Relaxed structures from a DFT study of Al on Si's site at the C core of the 30° Shockley partial in SiC (F-43m)

They can include metastable forms and reference structures, such as a clean host or a free molecule. Learned potentials proposed many of the starting structures, and made any amorphous part.

The defect in the dipole's cell (AlC288Si287, charge -1), relaxed in r2SCAN:
576
Lattice="16.4965 -15.1155 0.7512 15.6266 15.1155 -0.6638 0 0 12.3218" pbc="T T T"
C 9.607 7.233 -0.277
Si 20.34 5.346 -0.166
C 20.321 7.223 -0.17
Si 11.403 7.853 -0.192
Si 22.092 7.86 -0.225
C 11.423 9.749 -0.169
Si 18.615 2.83 -0.081
C 13.22 4.707 -0.147
C 18.572 4.713 -0.125
Si 14.999 5.333 -0.124
C 14.986 7.222 -0.133
Si 16.765 7.849 -0.128
C 16.77 9.735 -0.101
Si 13.22 10.37 -0.107
Si 18.548 10.361 -0.119
C 18.567 12.245 -0.064
Si 11.648 0.282 0.041
C 13.268 12.262 -0.035
Si 15.068 12.897 -0.015
Si 9.995 -2.252 0.244
Si 20.632 -2.187 0.177
C 9.998 -0.411 0.174
C 22.519 -5.33 0.315
C 24.322 -2.758 0.332
Si 8.253 -4.813 0.374
Si 24.315 -4.68 0.385
C 8.274 -3 0.379
C 6.462 -5.395 0.458
Si 4.707 -2.231 0.555
Si 26.15 -2.173 0.653
C 4.712 -0.336 0.683
C 31.681 -0.322 0.848
Si 3.037 0.32 0.757
Si 29.929 0.317 0.899
C 3.23 2.213 0.917
C 26.304 -0.285 0.956
Si 5.058 2.818 0.974
Si 26.523 2.895 1.138
C 5.095 4.715 1.058
C 26.545 4.765 1.171
Si 6.903 5.321 1.183
Si 8.707 7.873 1.237
C 7.349 -0.513 1.3
C 8.778 2.137 1.297
C 24.752 2.348 1.257
C 10.521 4.698 1.32
Si 22.994 5.388 1.288
C 22.983 7.253 1.298
Si 10.556 2.798 1.368
Si 21.271 2.846 1.401
C 15.902 4.709 1.424
C 21.235 4.728 1.366
Si 12.308 5.328 1.375
Si 17.675 5.338 1.415
C 12.303 7.223 1.362
C 17.657 7.222 1.408
Si 14.09 7.849 1.404
Si 19.432 7.849 1.381
C 14.105 9.74 1.433
C 19.429 9.728 1.403
Si 15.892 10.368 1.449
C 23.088 -0.308 1.49
Si 19.6 0.32 1.549
C 14.179 2.193 1.466
C 19.516 2.205 1.463
Si 15.947 2.823 1.469
C 15.931 12.258 1.513
Si 17.719 12.894 1.502
C 12.539 -0.328 1.621
C 17.847 -0.318 1.58
Si 8.999 0.247 1.559
Si 14.281 0.307 1.581
Si 24.728 0.529 1.592
C 14.401 -12.903 1.694
Si 16.185 -12.273 1.674
C 16.231 -10.382 1.732
Si 18.019 -9.755 1.742
Si 16.22 -4.719 1.737
C 16.175 -2.835 1.686
Si 12.608 -2.212 1.707
Si 17.942 -2.203 1.681
Si 12.691 -9.737 1.781
C 12.692 -7.859 1.798
C 18.032 -7.864 1.764
Si 14.465 -7.232 1.766
Si 19.82 -7.238 1.798
C 14.447 -5.349 1.752
C 19.811 -5.346 1.779
Si 10.891 -4.74 1.823
Si 21.598 -4.711 1.826
C 10.862 -2.873 1.792
C 21.557 -2.821 1.761
Si 23.334 -2.158 1.783
C 23.413 -7.88 1.916
Si 9.136 -7.248 1.9
C 9.126 -5.386 1.916
Si 7.359 -2.307 1.86
C 25.219 -5.328 1.962
Si 5.576 -4.764 2.013
C 5.585 -2.897 2.046
Si 27.025 -4.727 2.11
Si 5.79 0.266 2.132
C 27.066 -2.833 2.188
Si 28.884 -2.216 2.264
C 2.178 -0.326 2.288
Si 0.437 0.315 2.333
C 29.029 -0.322 2.418
Si 27.297 0.324 2.506
C 5.982 2.152 2.507
C 27.378 2.224 2.647
Si 25.661 5.385 2.734
Si 7.816 2.736 2.764
Si 23.89 2.948 2.826
C 7.81 4.662 2.758
C 23.877 4.799 2.817
Si 9.604 5.315 2.833
C 9.607 7.228 2.803
C 22.164 2.225 2.941
C 13.217 4.705 2.934
Si 20.342 5.349 2.914
C 14.986 7.222 2.947
C 20.324 7.229 2.91
Si 11.402 7.852 2.888
Si 22.095 7.868 2.855
C 11.42 9.75 2.912
Si 22.224 0.333 3.04
C 11.479 2.18 2.957
C 16.857 2.197 3.021
Si 13.26 2.814 2.984
Si 18.617 2.831 2.998
C 18.574 4.715 2.955
Si 14.999 5.333 2.956
Si 16.768 7.85 2.953
C 16.776 9.739 2.979
Si 13.216 10.37 2.975
Si 18.559 10.367 2.961
C 13.258 12.263 3.049
C 18.598 12.257 3.013
C 15.199 -0.322 3.126
C 20.487 -0.309 3.117
Si 11.582 0.294 3.125
Si 16.947 0.311 3.107
Si 15.057 12.897 3.068
C 17.056 -12.904 3.204
Si 18.854 -12.275 3.215
C 13.516 -2.844 3.245
C 18.855 -2.832 3.246
Si 15.273 -2.206 3.214
C 9.789 -0.348 3.219
Si 13.529 -12.266 3.254
C 13.567 -10.378 3.305
C 18.903 -10.382 3.284
Si 20.702 -9.763 3.337
Si 15.347 -9.75 3.282
C 15.355 -7.862 3.302
Si 17.136 -7.235 3.301
C 11.79 -5.366 3.346
C 17.121 -5.347 3.286
Si 13.554 -4.725 3.294
Si 18.902 -4.719 3.301
Si 9.947 -2.223 3.316
Si 20.629 -2.193 3.262
C 10.033 -7.869 3.414
C 20.72 -7.863 3.353
Si 11.804 -7.238 3.353
Si 22.516 -7.237 3.428
C 22.521 -5.326 3.395
C 24.331 -2.748 3.409
C 6.456 -5.376 3.539
Si 8.221 -4.737 3.46
Si 24.317 -4.677 3.464
C 8.182 -2.827 3.466
Si 4.767 -2.243 3.631
Si 26.179 -2.185 3.731
C 4.936 -0.35 3.73
Si 3.143 0.303 3.815
C 31.651 -0.323 3.936
C 26.42 -0.318 4.048
Si 29.905 0.317 3.991
Si 24.774 0.527 3.957
C 3.257 2.199 3.99
Si 5.074 2.809 4.048
C 5.102 4.71 4.129
Si 26.537 2.902 4.224
C 24.781 2.342 4.344
C 26.551 4.769 4.253
Si 6.907 5.316 4.259
Si 8.707 7.872 4.316
C 8.748 2.125 4.405
C 10.516 4.691 4.404
C 21.234 4.73 4.446
Si 22.993 5.392 4.375
C 12.301 7.221 4.442
C 22.983 7.256 4.378
C 14.183 2.193 4.544
C 19.513 2.206 4.544
Si 10.549 2.79 4.461
Si 15.951 2.823 4.548
Si 21.267 2.848 4.484
C 15.904 4.71 4.504
Si 12.308 5.326 4.457
Si 17.677 5.338 4.495
C 17.657 7.222 4.488
Si 14.091 7.848 4.484
Si 19.432 7.849 4.462
C 14.106 9.739 4.511
C 19.428 9.728 4.487
Si 15.893 10.368 4.528
C 23.197 -0.272 4.596
Si 14.285 0.306 4.639
Si 19.59 0.321 4.639
C 15.935 12.258 4.587
Si 17.723 12.896 4.574
C 12.537 -0.331 4.66
C 17.842 -0.318 4.665
C 14.393 -12.903 4.776
Si 16.179 -12.271 4.755
C 16.228 -10.38 4.813
Si 18.016 -9.751 4.824
C 18.031 -7.86 4.845
Si 14.467 -7.232 4.848
C 14.449 -5.35 4.836
Si 16.22 -4.72 4.819
C 10.86 -2.864 4.838
C 16.175 -2.836 4.769
C 21.573 -2.807 4.841
Si 12.612 -2.215 4.771
Si 17.941 -2.203 4.764
Si 8.932 0.257 4.814
Si 12.695 -9.736 4.863
C 12.694 -7.86 4.882
Si 19.82 -7.234 4.879
C 19.815 -5.34 4.859
Si 10.892 -4.74 4.886
Si 21.603 -4.702 4.906
Si 23.363 -2.139 4.871
C 23.415 -7.884 4.992
Si 9.137 -7.249 4.962
C 9.128 -5.386 4.961
C 25.218 -5.329 5.042
Si 5.575 -4.768 5.106
Si 7.34 -2.297 5.111
Si 27.023 -4.728 5.196
C 5.577 -2.902 5.157
C 27.06 -2.834 5.282
C 2.199 -0.323 5.33
Si 28.877 -2.211 5.353
Si 0.449 0.315 5.389
Si 5.72 0.29 5.375
C 29.004 -0.316 5.522
Si 27.25 0.336 5.606
C 5.954 2.179 5.603
C 7.34 -0.49 5.683
C 27.377 2.229 5.734
C 7.805 4.675 5.84
Si 25.657 5.389 5.814
Si 7.802 2.756 5.866
Si 23.896 2.908 5.895
C 23.881 4.778 5.892
Si 9.603 5.32 5.916
C 9.607 7.231 5.883
Si 22.093 7.862 5.936
C 11.501 2.185 6.035
C 22.161 2.227 6.016
C 13.223 4.71 6.014
C 18.573 4.714 6.036
Si 15.002 5.336 6.037
Si 20.341 5.348 5.995
C 14.987 7.224 6.028
C 20.322 7.226 5.991
Si 11.404 7.852 5.969
Si 16.767 7.85 6.033
C 11.423 9.748 5.991
Si 18.551 10.363 6.042
Si 22.258 0.345 6.103
C 16.855 2.197 6.103
Si 13.271 2.822 6.064
Si 18.617 2.831 6.079
C 16.772 9.736 6.059
Si 13.22 10.37 6.054
C 18.57 12.247 6.095
C 13.268 12.261 6.126
Si 15.068 12.897 6.146
C 15.183 -0.32 6.204
C 20.504 -0.302 6.181
Si 11.67 0.296 6.193
Si 16.938 0.311 6.187
C 17.061 -12.904 6.278
Si 13.528 -12.267 6.339
Si 18.86 -12.276 6.289
C 13.506 -2.84 6.324
C 18.859 -2.829 6.325
Si 15.267 -2.205 6.294
Si 20.632 -2.186 6.338
C 9.977 -0.364 6.255
C 13.568 -10.378 6.388
C 18.905 -10.383 6.358
Si 20.704 -9.767 6.413
Si 15.347 -9.75 6.364
C 15.357 -7.863 6.384
C 20.721 -7.866 6.431
Si 11.8 -7.233 6.432
Si 17.137 -7.234 6.382
C 11.781 -5.358 6.423
C 17.123 -5.347 6.367
Si 13.549 -4.722 6.374
Si 18.903 -4.717 6.382
Si 9.994 -2.251 6.391
C 10.024 -7.855 6.495
Si 22.515 -7.238 6.505
C 22.519 -5.329 6.474
Si 8.256 -4.812 6.534
Si 24.314 -4.68 6.545
C 8.276 -2.993 6.53
C 24.321 -2.758 6.493
C 6.465 -5.392 6.619
Si 4.71 -2.232 6.717
Si 26.149 -2.173 6.814
C 4.737 -0.336 6.83
Si 3.051 0.319 6.912
C 31.682 -0.322 7.01
C 26.303 -0.285 7.117
Si 29.929 0.317 7.061
C 3.235 2.212 7.076
Si 5.061 2.822 7.137
C 5.097 4.718 7.215
Si 26.523 2.895 7.299
C 26.545 4.765 7.332
Si 6.904 5.328 7.341
C 7.375 -0.497 7.421
C 24.752 2.348 7.419
Si 22.995 5.39 7.449
Si 8.707 7.875 7.397
C 8.784 2.149 7.463
Si 10.564 2.807 7.537
C 10.525 4.705 7.482
C 21.236 4.729 7.526
Si 12.312 5.333 7.538
C 12.305 7.226 7.523
C 22.984 7.256 7.459
Si 19.434 7.852 7.542
C 14.183 2.196 7.628
C 19.516 2.206 7.625
Si 15.95 2.825 7.631
Si 21.271 2.847 7.562
C 15.904 4.711 7.585
Si 17.677 5.34 7.577
C 17.659 7.224 7.569
Si 14.092 7.851 7.565
C 14.106 9.742 7.593
C 19.432 9.731 7.564
Si 15.893 10.369 7.611
C 17.847 -0.317 7.742
C 23.088 -0.308 7.651
Si 9.022 0.263 7.725
Si 14.284 0.308 7.735
Si 19.6 0.321 7.71
C 15.934 12.259 7.673
Si 17.723 12.895 7.663
Si 16.185 -12.273 7.835
C 16.175 -2.834 7.847
Si 17.942 -2.202 7.843
C 12.542 -0.325 7.764
Si 24.728 0.529 7.754
C 14.401 -12.903 7.856
C 16.231 -10.382 7.893
Si 18.019 -9.755 7.904
Si 12.691 -9.737 7.942
C 18.032 -7.864 7.925
Si 14.465 -7.231 7.927
C 14.448 -5.349 7.914
C 19.811 -5.345 7.94
Si 16.22 -4.719 7.898
C 10.863 -2.866 7.936
C 21.557 -2.82 7.922
Si 12.611 -2.21 7.863
Si 23.334 -2.157 7.944
C 12.692 -7.859 7.96
Si 19.82 -7.238 7.959
Si 10.892 -4.736 7.977
Si 21.598 -4.71 7.987
Si 7.365 -2.295 8.013
C 23.413 -7.876 8.071
Si 9.136 -7.243 8.062
C 9.126 -5.378 8.077
C 25.22 -5.327 8.121
Si 5.58 -4.76 8.175
C 5.593 -2.891 8.204
Si 27.026 -4.726 8.271
C 27.066 -2.832 8.349
Si 5.808 0.28 8.285
Si 28.884 -2.216 8.425
C 2.191 -0.326 8.445
Si 0.445 0.315 8.493
C 29.029 -0.322 8.579
Si 27.297 0.324 8.667
C 5.989 2.162 8.664
C 27.378 2.225 8.808
Si 7.827 2.767 8.936
C 7.806 4.689 8.905
Si 25.661 5.387 8.895
Si 23.89 2.949 8.987
C 23.877 4.8 8.978
Si 9.605 5.325 8.994
C 9.608 7.236 8.963
Si 11.404 7.856 9.05
Si 22.096 7.871 9.016
C 11.484 2.187 9.115
C 22.164 2.225 9.102
Si 13.26 2.817 9.146
C 13.221 4.709 9.095
C 18.574 4.716 9.116
Si 15 5.335 9.118
Si 20.343 5.351 9.075
C 14.988 7.224 9.108
C 20.325 7.23 9.071
Si 16.769 7.851 9.114
C 16.778 9.74 9.139
C 11.421 9.754 9.072
Si 13.217 10.372 9.136
Si 18.56 10.368 9.123
Si 22.224 0.333 9.201
C 16.856 2.198 9.183
Si 18.617 2.832 9.159
C 13.26 12.264 9.209
C 18.601 12.259 9.174
Si 15.059 12.897 9.228
C 9.844 -0.356 9.297
C 15.193 -0.321 9.285
C 20.487 -0.309 9.278
Si 11.582 0.295 9.274
Si 16.943 0.312 9.268
C 17.058 -12.904 9.364
Si 13.529 -12.266 9.415
Si 18.857 -12.276 9.376
C 18.905 -10.383 9.444
Si 15.347 -9.749 9.443
C 17.121 -5.347 9.447
C 13.513 -2.841 9.404
C 18.855 -2.831 9.408
Si 15.27 -2.205 9.375
Si 20.628 -2.193 9.423
C 13.568 -10.377 9.466
Si 20.704 -9.763 9.497
C 15.355 -7.862 9.463
C 20.721 -7.863 9.513
Si 11.803 -7.234 9.513
Si 17.136 -7.234 9.462
C 11.788 -5.361 9.504
Si 13.552 -4.722 9.454
Si 18.902 -4.719 9.463
Si 9.952 -2.199 9.466
C 10.033 -7.866 9.574
Si 22.517 -7.236 9.587
C 22.521 -5.325 9.555
Si 8.22 -4.721 9.623
Si 24.318 -4.676 9.625
C 8.181 -2.804 9.628
C 24.331 -2.747 9.569
C 6.458 -5.372 9.7
Si 4.774 -2.243 9.794
Si 26.179 -2.185 9.891
C 4.953 -0.349 9.887
Si 3.154 0.302 9.976
C 31.654 -0.323 10.094
Si 24.774 0.528 10.118
C 3.259 2.199 10.15
C 26.42 -0.317 10.209
Si 29.907 0.318 10.151
Si 5.076 2.808 10.209
C 5.104 4.711 10.289
Si 26.537 2.902 10.384
C 26.551 4.77 10.414
Si 6.908 5.322 10.418
C 8.73 2.215 10.523
C 24.781 2.342 10.504
Si 22.992 5.393 10.536
C 22.983 7.257 10.539
Si 8.708 7.875 10.477
Si 10.525 2.798 10.61
Si 21.267 2.848 10.645
C 10.522 4.705 10.563
C 21.234 4.729 10.607
Si 12.308 5.331 10.618
C 12.304 7.226 10.602
C 17.656 7.22 10.649
Si 19.431 7.848 10.623
Si 14.092 7.85 10.645
C 19.426 9.724 10.648
C 14.181 2.193 10.705
C 19.512 2.206 10.705
Si 15.948 2.823 10.71
C 15.903 4.709 10.665
Si 17.676 5.337 10.657
C 14.107 9.741 10.672
Si 15.894 10.369 10.689
C 15.935 12.259 10.748
Si 17.725 12.896 10.735
C 12.531 -0.33 10.822
C 17.838 -0.318 10.826
C 23.197 -0.272 10.757
Si 14.276 0.306 10.802
Si 19.588 0.321 10.8
C 14.394 -12.902 10.937
Si 16.18 -12.271 10.916
C 16.172 -2.834 10.93
Si 12.604 -2.211 10.932
Si 17.939 -2.202 10.925
C 16.229 -10.38 10.974
Si 18.017 -9.752 10.984
Si 12.694 -9.734 11.024
C 12.693 -7.856 11.042
C 18.032 -7.86 11.005
Si 14.466 -7.23 11.009
Si 19.822 -7.235 11.04
C 14.447 -5.348 10.996
C 19.815 -5.34 11.02
Si 10.888 -4.731 11.045
Si 16.219 -4.719 10.98
C 10.856 -2.859 10.996
C 21.574 -2.807 11.002
Si 23.363 -2.139 11.032
Al 8.91 0.26 10.963
Si 9.136 -7.245 11.122
C 9.126 -5.382 11.121
Si 21.604 -4.703 11.068
C 23.415 -7.879 11.153
C 25.218 -5.326 11.203
Si 5.572 -4.769 11.267
C 5.571 -2.912 11.317
Si 7.33 -2.277 11.296
Si 27.024 -4.726 11.357
C 27.061 -2.833 11.443
Si 28.878 -2.21 11.514
C 2.199 -0.323 11.488
Si 0.45 0.315 11.548
Si 5.717 0.284 11.557
C 29.005 -0.315 11.682
Si 27.251 0.336 11.767
C 5.946 2.18 11.766
C 7.283 -0.517 11.931
C 27.378 2.23 11.894
Si 7.799 2.76 11.999
C 7.8 4.685 12.006
Si 25.656 5.389 11.975
Si 23.896 2.907 12.056
C 23.88 4.778 12.053
Si 9.601 5.321 12.074
C 11.488 2.178 12.191
C 22.16 2.226 12.177
Si 13.259 2.817 12.221
C 20.504 -0.303 12.341
Si 16.934 0.31 12.349
Si 22.257 0.344 12.264
C 16.853 2.196 12.264
C 17.061 -12.904 12.438
Si 18.861 -12.277 12.45
C 15.177 -0.32 12.368
Si 13.528 -12.266 12.499
C 13.568 -10.378 12.548
C 18.906 -10.384 12.519
Si 15.347 -9.75 12.524
C 15.356 -7.862 12.544
Si 17.137 -7.234 12.542
C 17.123 -5.347 12.527
Si 13.546 -4.719 12.535
Si 18.903 -4.717 12.543
C 13.502 -2.838 12.486
C 18.858 -2.83 12.486
Si 15.263 -2.205 12.456
Si 20.706 -9.768 12.574
C 20.722 -7.867 12.593
Si 11.798 -7.23 12.593
C 11.778 -5.354 12.585
C 10.024 -7.854 12.654
Si 22.516 -7.24 12.668
